First-principles data

compound, space group, case, method, remark, result
intermetallic MnVRh10, Imm2, -, DFT (PBEsol), not the ground state, net magnetic moment 0.11 μB per atom
intermetallic PtZn8, I4/mmm, -, r2SCAN meta-GGA, -, lattice constant a 8.164 Å; lattice constant c 3.785 Å; density 9.453 g/cm³; mean distance to the nearest neighbour 2.695 Å; shortest distance from Zn to its first shell of neighbours 2.691 Å; longest distance from Zn to its first shell of neighbours 2.729 Å
PdTl2F6 (palladium thallium fluoride), P-3m1, -, LAK, -, computed band gap 2.00 eV
Pd8Li, I4/mmm, -, r2SCAN meta-GGA, -, bulk modulus 162 GPa
Cu2HgAl2S5 (copper mercury aluminum sulfide), Cm, "Cm-ordered, unlike-pair fraction 53%", r2SCAN meta-GGA, doubtful: it includes the strain energy of another functional's geometry, energy relative to the Cm order with 68% unlike pairs 57.59 meV/atom
Al3AsS3, Cm, -, HSE06 hybrid DFT, -, onset of strong absorption (10 per μm) 4.351 eV; reflectance at 589 nm 16.66 %; refractive index at 589 nm 2.379; extinction coefficient at 589 nm 0.000; refractive index at 193 nm 3.018; extinction coefficient at 193 nm 1.846
K2TeBrCl5, I4mm, -2.4% [100] uniaxial strain, PET-OMat-S (machine-learned potential), -, volume 32.6 Å³ per atom
PtCo2PdNi4, Pmmm, -1% uniaxial strain along [100], r2SCAN meta-GGA, "doubtful: the cells may be in different spin or electronic states, so their differences needn't come from the stated change", net magnetic moment 0.97 μB per atom